Computed values

DFT-r2SCAN gives TlAt(001) surface (space group #225) (7.0 Å thick) (remark: doubtful: the k-points may have missed a band edge, or a crossing of bands) an ionization energy of 5.35 eV.